Simulation summary

r2SCAN+rVV10 predicts that Ga8BiSb7 (F-43m) has a net magnetic moment of 0.00 μB/atom. r2SCAN+U predicts that rhombohedral F₆MnSi (R3̄, rhombohedral) has a volume of 11.9 Å³/atom. HSE06 gives monoclinic CaO₃Se (P2₁/c, monoclinic) a computed band gap of 5.82 eV. HSE06 gives RbNa2AuO2 (Pnnm) a computed band gap of 3.47 eV. r²SCAN predicts that AgZn2AlS4 (I-4) has a bulk modulus of 76 GPa. r²SCAN predicts that tI32-BaGe₃ has a bulk modulus of 47 GPa. PBEsol+DMFT at 600 K predicts that HfV2O6 (Pbcn) (double counting: following, bands: pbesol, kelvin: 600) has a magnetic ions' share of the states at the poorer edge of the gap by DMFT, taken as 0 if there is no gap or a wide band sets it of 85 %. r²SCAN predicts that tetragonal Ho₅Li₃S₈ (I4/mmm, tetragonal) (remark: 4f moments left out) has a net magnetic moment of 0.00 μB/atom. r2SCAN+U predicts that monoclinic CaCu₂O₈V₂ (P2₁/c, monoclinic) (remark: the magnetic order is undecided) has a largest atomic moment of 0.71 μB, a magnetisation of 0.00 T and a lead of parallel spins over the best other order of -1.3 meV per magnetic atom. r²SCAN predicts that orthorhombic Al₄FeGd (Pmma, orthorhombic) has a shear modulus of 65 GPa and a Young's modulus of 159 GPa. r²SCAN predicts that tetragonal Cu₂PdTi₂ (P4/nmm, tetragonal) has a density of 7.71 g/cm³, an energy above competing phases of 14 meV/atom, a cohesive energy of 4.57 eV/atom and a states at Fermi level of 0.41 per eV per atom. r²SCAN gives monoclinic AgGaS₃Zn (Cm, monoclinic) a density of 4.50 g/cm³, an energy above competing phases of 22 meV/atom and a cohesive energy of 3.40 eV/atom. r2SCAN+rVV10 predicts that tetragonal H₇KMg₂Na₂ (I4/mmm, tetragonal) has a volume of 12.4 Å³/atom. r2SCAN+U gives rhombohedral BaH₂Ni₃O₁₀V₂ (R3̄m, rhombohedral) a computed band gap of 2.73 eV. r²SCAN predicts that cubic HfMn (Pm3̄m, cubic) (remark: the magnetic order is undecided) has a largest atomic moment of 3.28 μB, a magnetisation of 0.77 T, a size of the spin polarisation at Fermi level of 59 % and a lead of parallel spins over the best other order of 4 meV per magnetic atom. r2SCAN+rVV10 gives tetragonal Ga₂SeSi (I4̄2d, tetragonal) a mass that the first step takes up as O2 of 13.0 %. r²SCAN gives tetragonal Mn₂Pt₉Ta(113) surface (P4/mmm, tetragonal) a surface energy of 1.76 J/m2. r2SCAN+rVV10 predicts that orthorhombic CdMnTe₃Zn (Imm2, orthorhombic) has a bulk modulus of 45 GPa. r²SCAN gives tetragonal B₂BeRh₅Sc₂ (P4/mbm, tetragonal) a bulk modulus of 209 GPa. PBEsol gives hexagonal Ru₃Sc₅ (P6₃/mcm, hexagonal) a net magnetic moment of 0.00 μB/atom. HSE06 gives cubic Cu₃Mn₄O₁₂Sr (Im3̄, cubic) a splitting of the conduction edge between the spins of 1.30 eV. diffusion Monte Carlo on cohesion (with LDA's fixed nodes) predicts that orthorhombic ordered Ba₀.₇₅Ca₀.₂₅O (Amm2, orthorhombic) has a cohesive energy by diffusion Monte Carlo of 5.06 eV per atom. HSE06 gives monoclinic Bi₂CoFeO₆ (Cm, monoclinic) a largest atomic moment of 3.73 μB, a magnetisation of 0.00 T and a lead of parallel spins over the best other order of -123 meV per magnetic atom. r²SCAN gives trigonal O₆SnTi₂ (P3̄1m, trigonal) a bulk modulus of 222 GPa.